compound, system, functional, remark, result
a free-standing (001) film of 6 cation layers cut from antipolar orthorhombic (Pbca) ZrO2, "indexed on a 10.1 × 5.3 × 5.1 Å cell, bare, doped with 2 La for Zr and 1 O vacancy per 53 Å² cell, dopants in the second cation layer", r2SCAN+rVV10, not checked against measurements, reaction energy for La doping that consumes hexagonal La2O3 and yields monoclinic ZrO2 -0.239 eV per La; change in the vacuum level difference across the slab relative to the undoped slab (surface closer to the dopants minus surface farther away) 1.28 eV
α-cristobalite SiO2(101) with 4.9 single silanols per nm², "band of the O-H stretch of hydrogen-bonded OH bonded to Si (one mode per cell) at the reacting site after the step Zr-O-H* + HfCl4 → Zr-O-HfCl3* + HCl (earlier: ZrCl4 binds at O-H and loses Cl as HCl, then H2O replaces the grafted group's Cl with OH, releasing HCl (three times)), 1.6 nm² cell", rev-vdW-DF2, not checked against measurements; the product may have lower forms, "integrated IR absorption intensity per cell, polarised along the surface normal 140 km/mol"
Br in place of one N atom 2.4 Å below the N-terminated ε-TaN(10-11) surface, -, BEEF-vdW on rescaled rev-vdW-DF2 geometries, "the same calculation in rev-vdW-DF2 missed its lab check on pure metals; metastable, as the impurity lies over 1 eV lower away from the site", "E_f(Br_N) with μ_Br = E(HBr, g) − ½ E(H2) and μ_N = E(NH3, g) − 3/2 E(H2) 7.32 eV; E_segr from a like site at 4.8 Å depth to this site (negative if exothermic) -0.32 eV"
a-Ga-Zn-O (cation ratio Ga:Zn = 1:1), "O atom (bonded to 1 Ga and 2 Zn; 3.07 Å from the defect) at an O vacancy (charge 0; the missing O was bonded to 2 Ga and 1 Zn; nearest metals Ga at 1.4 Å, Zn at 1.9 Å, Ga at 2.0 Å, Ga at 3.3 Å and Ga at 3.4 Å)", LAK on r2SCAN geometries, such values missed their lab check; a learned potential made the glass, ¹⁷O quadrupole coupling constant (C_Q) 4.42 MHz